Calculated properties

Crystal & Space group & Functional & Remark & Hole mass (harmonic mean over directions) [m_e] \\
\hline
monoclinic InSi$_3$C$_3$N & No. 6 & r2SCAN & doubtful & 0.617 \\